ZrMn2P2 [I4/mmm] by DFT-r2SCAN (remark: doubtful: it includes the strain energy of another functional's geometry) -> formation energy -0.74 eV per atom
silver indium titanium sulfide AgInTiS<sub>3</sub> [Cmcm] by HISS -> calculated smallest direct gap 0.601 eV, hole mass (harmonic mean over directions) 0.210 m_e
Bi<sub>2</sub>S<sub>3</sub>O<sub>12</sub> [C2/c] by sX-LDA -> calculated widest gap near the Fermi level 5.925 eV, calculated gap between filled and empty levels 5.925 eV
Zr2VGe6 [C222] by HSE12s -> density of states within about 0.4 eV of the Fermi level 0.311 states/eV per atom
In-Al compound InAl<sub>8</sub> [I4/mmm], (001) face, thickness t = 6.0 Å by vdW-DF2 -> calculated band gap 0.00 eV
zinc-blende mercury selenide, Zn dopant on a Hg site, 1 out of 16 by mBJ -> calculated gap between filled and empty levels 0.165 eV
Ir-In compound Ir<sub>7</sub>In [Fm-3m], neutral B at an interstitial site, supercell of 32 atoms, under iridium-rich conditions by DFT-r2SCAN (remark: doubtful) -> formation energy 0.90 eV
niobium manganese silicide Nb<sub>2</sub>MnSi<sub>2</sub> [P4/mbm], (100) face, thickness t = 12.6 Å by HISS (remark: not the ground state; doubtful: it includes the strain energy of another functional's geometry) -> surface energy 2.72 J/m²
calcium platinum germanide CaPtGe [P2<sub>1</sub>/c], (001) face, thickness t = 3.5 Å by DFT-r2SCAN -> calculated band gap 0.00 eV
Zr-Nb-Al compound ZrNb<sub>2</sub>Al<sub>4</sub> [I4/mmm] by BEEF-vdW -> volume 17.7 Å³ per atom
Ag2In [P-6m2], Sn substituting for In (site 1 of 3), 1 in 16 by r²SCAN+SOC (remark: doubtful: it includes the strain energy of another functional's geometry) -> substitution energy 0.47 eV
platinum nickel oxide Pt<sub>3</sub>NiO<sub>8</sub> [R-3m], 2D sheet, 1 monolayer by DFT-HSE06 -> ionization potential 8.53 eV